DFT results

Task: estimate the PBEsol+D3 result for a 2D sheet of CdClI in P21/m (3 layers).
Answer: calculated lowest direct band-gap energy E_dir 2.537 eV

Task: estimate the HSE03 result for Ag3PTe4 in Pmn21.
Answer: calculated lowest direct band-gap energy E_dir 0.593 eV and hole effective mass (harmonic mean over directions) 0.216 m_e